{"formula": "TaTi3", "sg": "I4/mmm", "xc": "GGA-PBEsol", "bulk modulus [GPa]": 136}
{"formula": "CaNNi", "sg": "P42/mmc, tetragonal", "xc": "PET-OMat-S (machine-learned potential)", "bulk modulus [GPa]": 110}
{"formula": "Pb3S2Te3Zn2", "sg": "Cm, monoclinic", "xc": "PET-OMAD-S (machine-learned potential)", "bulk modulus [GPa]": 20}
{"formula": "KBaAs", "sg": "P-62m", "xc": "SevenNet-0 (machine-learned potential)", "bulk modulus [GPa]": 23}
{"formula": "AuBaP", "sg": "I-4m2, tetragonal", "xc": "HSE06", "bulk modulus [GPa]": 61}
{"formula": "As3In7P3Sb", "sg": "Imm2, orthorhombic", "xc": "MACE-MPA-0 (machine-learned potential)", "bulk modulus [GPa]": 56}
{"formula": "CoMn2NbO6", "sg": "P1", "xc": "HSE06", "bulk modulus [GPa]": 154}
{"formula": "Cr4MoTaV2", "sg": "Pmmm, orthorhombic", "xc": "HSE06", "bulk modulus [GPa]": 248}
{"formula": "RhScSn", "sg": "Pnma, orthorhombic", "xc": "MACE-MPA-0 (machine-learned potential)", "bulk modulus [GPa]": 107}
{"formula": "Bi2GeIn4Te", "sg": "I-42m, tetragonal", "xc": "GGA-PBEsol", "bulk modulus [GPa]": 38}
{"formula": "C2CoIrNi4Zn2", "sg": "I4/mmm, tetragonal", "xc": "r²SCAN", "bulk modulus [GPa]": 229}
{"formula": "FePd5", "sg": "Cmmm, orthorhombic", "xc": "EAM (force field)", "bulk modulus [GPa]": 198}